First-principles data

formula & space group & theory & result \\
\hline
SbB2O2F5 & P1 & r2SCAN+rVV10 & elastic shear modulus 10 GPa; tensile modulus 25 GPa \\
trirutile-type Bi₂MgO₆ & - & r²SCAN & formation energy from the elements -1.39 eV per atom \\